Simulation summary

Rb2V2OF10 (space group P2/c, No. 13)
functional: PBE+U
lattice constant a: 6.703 Å
lattice constant b: 5.726 Å
lattice constant c: 14.88 Å
β of the conventional cell: 104.3 °

RuMnO4 (space group Pmmm)
functional: GGA-PBEsol
lattice constant a: 2.975 Å
lattice constant b: 6.263 Å
lattice constant c: 6.281 Å
density: 6.245 g/cm³
mean distance to the nearest neighbour: 1.902 Å
shortest distance from Ru to its first shell of neighbours: 1.901 Å

InAlN2 (space group R3m), at 6 GPa
functional: GGA-PBEsol
lattice constant a: 3.260 Å
lattice constant c: 16.23 Å
density: 5.661 g/cm³
mean distance to the nearest neighbour: 1.930 Å
shortest distance from N to its first shell of neighbours: 1.842 Å
longest distance from N to its first shell of neighbours: 2.147 Å

ordered Sc0.75In0.25N (space group R-3m, No. 166), at 5 GPa
functional: GGA-PBEsol
lattice constant a: 3.183 Å
lattice constant c: 30.84 Å
density: 5.628 g/cm³
mean distance to the nearest neighbour: 2.229 Å
shortest distance from Sc to its first shell of neighbours: 2.209 Å
longest distance from Sc to its first shell of neighbours: 2.239 Å

BiMn2SbO6 (space group R3), spins ferromagnetic
functional: GGA-PBE
lattice constant a: 5.597 Å
lattice constant c: 14.09 Å
density: 6.992 g/cm³
mean distance to the nearest neighbour: 2.034 Å

YCoGa (space group Pnma, No. 62)
functional: GGA-PBE
lattice constant a: 7.057 Å
lattice constant b: 4.409 Å
lattice constant c: 6.883 Å

ordered PtGe0.5Si0.5 (space group Pmc2_1, No. 26), -4.5% uniaxial strain along [010]
functional: GGA-PBE
lattice constant a: 3.777 Å
lattice constant b: 5.824 Å
lattice constant c: 5.804 Å
density: 12.77 g/cm³
mean distance to the nearest neighbour: 2.444 Å
shortest distance from Ge to its first shell of neighbours: 2.514 Å

Sn2GeSi (space group C2/m), +4.5% biaxial strain in the (100) plane
functional: GGA-PBE
lattice constant a: 13.97 Å
lattice constant b: 4.507 Å
lattice constant c: 7.940 Å
density: 4.568 g/cm³
mean distance to the nearest neighbour: 2.599 Å
shortest distance from Sn to its first shell of neighbours: 2.726 Å

GeSb2S4 (space group R3m, No. 160), +4.5% uniaxial strain along [11-20]
functional: rev-vdW-DF2
lattice constant a: 3.868 Å
lattice constant c: 37.11 Å
density: 4.481 g/cm³
mean distance to the nearest neighbour: 2.641 Å
shortest distance from S to its first shell of neighbours: 2.488 Å
longest distance from S to its first shell of neighbours: 2.931 Å

ordered W0.5Mo0.5Te2 (space group P-6m2, No. 187), at 2 GPa
functional: rev-vdW-DF2
lattice constant a: 3.516 Å
lattice constant c: 13.73 Å
density: 8.925 g/cm³
mean distance to the nearest neighbour: 2.730 Å
shortest distance from W to its first shell of neighbours: 2.734 Å
longest distance from W to its first shell of neighbours: 2.734 Å

AuCuGa2O4 (space group P-6m2), at 6 GPa
functional: GGA-PBEsol
lattice constant a: 2.946 Å
lattice constant c: 11.80 Å
density: 8.689 g/cm³
mean distance to the nearest neighbour: 1.930 Å
shortest distance from Ga to its first shell of neighbours: 1.972 Å
longest distance from Ga to its first shell of neighbours: 1.978 Å

Hg3Sb (space group Pmmm, No. 47), at 8 GPa
functional: GGA-PBEsol
remark: doubtful: the cells may differ in a second way, such as a distortion that only some of them made, so their differences needn't come from the stated change
lattice constant a: 3.162 Å
lattice constant b: 5.249 Å
lattice constant c: 5.249 Å
mean distance to the nearest neighbour: 3.064 Å
shortest distance from Sb to its first shell of neighbours: 3.064 Å
longest distance from Sb to its first shell of neighbours: 3.162 Å